DFT results

According to PBE0-D3(BJ), the gas-phase reaction W(O)HBr3 → WOBr2 + HBr (remark: not checked against measurements; a ground state's spin is unsure) has a reaction enthalpy ΔH_r at T = 298 K of 160.9 kJ/mol and an entropy of reaction at 298 K and 1 bar of 161 J/(mol K).

According to BEEF-vdW on rescaled rev-vdW-DF2 geometries, substitutional Sb at the Ir site 0.6 Å below the Si-terminated IrSi(011) surface (axes b < a < c, Sb relaxes off the site) (remark: the same calculation in rev-vdW-DF2 missed its lab check on pure metals; metastable, as the impurity lies lower away from the site) has a ΔE_sub (Sb from SbH3(g) − 3/2 H2(g), Ir to Ir(s)) of -0.77 eV.